Computed values

[DFT-r2SCAN] carbon impurity in the Σ = 5 (001) twist grain boundary of bcc molybdenum, solute concentration per unit boundary area: 1.01 nm⁻² (remark: this method missed its lab check): segregation energy at the most favorable segregation site, referenced to the lowest-energy bulk Mo site (negative means segregation is favorable) = -2.97 eV